Computed values

formula  symmetry  functional  result  measured
LiC  R-3m  DFT (r2SCAN)  theoretical density 1.80 g/cc; atomization energy per atom 4.48 eV per atom; electronic DOS g(E<sub>F</sub>) 0.008 per eV per atom  LiC (orthorhombic, Immm): density 1.3 g/cm³
Li<sub>2</sub>AuAl  F-43m  DFT (r2SCAN)  plasma frequency anisotropy ω<sub>p</sub>,mid/ω<sub>p</sub>,max along the principal axes 1  -
Ga<sub>3</sub>Al<sub>2</sub>SbAs<sub>4</sub>  Cm  DFT (r2SCAN)  enthalpy of formation -0.46 eV per atom  -
MgIn<sub>2</sub>Te<sub>4</sub>  P-42m  r2SCAN+rVV10  largest principal effective mass of holes 0.85 m₀; splitting between the top two valence bands at the VBM 0.00 eV; smallest splitting between the lowest and next conduction bands near the conduction band minimum 0.00 eV; minimum splitting between the top two valence bands near the VBM 0.00 eV  -
MgNi<sub>2</sub>Zn  I4/mmm  DFT (r2SCAN)  enthalpy of formation -0.18 eV per atom  -
TlAlF<sub>4</sub>  C2/c  DD-r2SCANH with spin-orbit coupling  calculated bandgap energy 7.04 eV  -
Na<sub>4</sub>CuAgSb<sub>2</sub>  C2/m  r2SCAN+rVV10, averaged at 300 K  ⟨m<sub>h</sub>*⟩ 0.56 m₀  -
BaSrHfSnO6  F-43m  hybrid DFT (HSE06)  calculated bandgap energy 5.87 eV  -